Computed values

With r²SCAN+rVV10, we obtain for iodine incorporated on the sulfur sublattice (I(S)) (next to 3 Mo) in TaMoS4 in P-6m2, hexagonal (substitution level 1/16) an electronic density of states near the Fermi level (within about 0.4 eV) of 0.377 states/eV per atom.
Calculations on the (10-10) facet of CaPt2In in P63/mmc, hexagonal (11.8 Å slab) with PBEsol yield a work function Φ of 3.82 eV.
Calculations on the (010) surface of V3WRu2 in Cmmm (19.1 Å film) with PBEsol yield a work function Φ of 4.84 eV.
Calculations on the (110) facet of Sc5MnCu4 in P4/mmm, tetragonal (9.0 Å slab) with EV93 yield a work function Φ of 3.16 eV.
With r2SCAN, we obtain for the (101) facet of ScTi2Co3 in P4/mmm, tetragonal (11.3 Å slab) (remark: doubtful) an avg. NN distance rNN of 2.518 angstrom, a film thickness t from the outermost nuclear positions of 10.21 angstrom and a closest atom–atom distance of 2.360 angstrom.
Calculations on the (11-20) facet of Cr2GaC in R-3m, rhombohedral (7.1 Å slab) with HSE12 (remark: doubtful) yield a work function Φ of 4.09 eV.
Calculations on tantalum incorporated on the titanium sublattice (Ta(Ti)) in TiPt2Cu in I4/mmm, tetragonal (12.5% Ta doping) with PBEsol yield an electronic density of states near the Fermi level (within about 0.4 eV) of 0.400 states/eV per atom.
With HSE06, we obtain for lead incorporated on the germanium sublattice (Pb(Ge)) in V5BGe3 in P63/mcm, hexagonal (8.33% Pb doping) an electronic density of states near the Fermi level (within about 0.4 eV) of 0.485 states/eV per atom.
Calculations on germanium incorporated on the silicon sublattice (Ge(Si)) (8-fold site) in V3Ni4Si4 in Immm, orthorhombic (substitution level 1/12) with PBEsol yield a lattice parameter a of 3.606 angstrom, a unit-cell edge length b of 6.266 angstrom, a cell length c of 11.77 angstrom, a doped-site bond distance d_avg, averaged over the 2 nearest neighbours of 2.234 angstrom and a lattice volume change on a per-atom basis of 0.567 %.
Calculations on the (110) facet of Mn4FePtNi4 in P4/m, tetragonal (14.1 Å slab) with r2SCAN yield an electronic density of states near the Fermi level (within about 0.2 eV) of 0.458 states/eV per atom, a degree of spin polarisation around EF of -32.76 % and a maximum site-projected spin moment of 4.204 Bohr magnetons.
Calculations on a thin (10-10)-oriented layer of BaCu2Al (thickness t ≈ 7 Å (ordered-cell indices), Ag substitution at the outermost Cu sites) with LDA yield a work function Φ of 3.51 eV.
With PET-OMAD-S (machine-learned potential), we obtain for the (0001) facet of Au6GeBi2 in P-3m1, trigonal (17.4 Å slab) a surface formation energy of 0.74 J/m^2.